Calculated properties

Compound, Space group, System, Functional, Computed bandgap energy [eV]
Fe₁₀CoPd, "C2/m, no. 12", +2% uniaxial strain parallel to [010], HSE06, 0.00